LDA gives the (001) surface of SrRhAs (space group P213) (9.7 Å film) (remark: doubtful: it includes the strain energy of another functional's geometry) a surface energy of 1.13 J/m2.

r2SCAN+D3(BJ) gives the In2SnTeO8(010) surface (space group No. 65) (t_film = 7.0 Å) a surface energy of 0.75 J/m2.

r²SCAN gives the (010) surface of Cu2CdGeSSe3 (space group Cm) (12.0 Å film) a surface energy of 0.55 J/m2.

GGA-PBEsol gives the Al2NP(110) surface (space group No. 26) (t_film = 9.0 Å) a surface energy of 0.95 J/m2.